DFT results

| crystal | system | theory | remark | intensity-weighted band center in the harmonic approximation [cm-1] |
|---|---|---|---|---|
| Si(100)-(2×1)-H phase with all dimers doubly occupied as H–Si–Si–H | band of the rock of CH3 bonded to N (the 3rd highest in wavenumber of 3 such; 4 modes per cell) at the reacting site after the step Si-H* + HfCp(NMe2)3 → Si-Hf(C5H5)(NMe2)2* + HNMe2, slab model with a cell area of 1.2 nm² | rev-vdW-DF2 | the product may have lower forms | 1045 |